Computed values

Q: What does DFT-PBEsol give for Sr2ZnWO6 (strontium zinc tungstate) in P21/c, no. 14 (+1.5% [010] uniaxial strain, lateral dimensions fixed)?
A: The ⟨dNN⟩ is 2.063 Å, the minimum first-shell distance around W is 1.928 Å and the largest W–ligand distance in the first coordination shell is 1.934 Å.

Task: estimate the DFT-PBE result for sodium manganese tin telluride (Na2MnSnTe4) in Cm, no. 8 (sheared by +5.4% between the [010] and [100] axes).
Answer: ⟨dNN⟩ 2.923 Å, minimum first-shell distance around Te 2.788 Å and largest Te–ligand distance in the first coordination shell 3.576 Å

Task: estimate the rVV10 result for MgCl2 (magnesium chloride) in C2/m, no. 12 (constrained to the CoCl2 lattice).
Answer: ⟨dNN⟩ 2.488 Å and mean bond length between the Mg site and its 6 nearest neighbours 2.490 Å

Task: estimate the DFT-PBEsol result for β-manganese dioxide ((100)-plane biaxial strain: -1.5%, cell clamped out of plane).
Answer: ⟨dNN⟩ 1.858 Å, minimum first-shell distance around Mn 1.858 Å and largest Mn–ligand distance in the first coordination shell 1.863 Å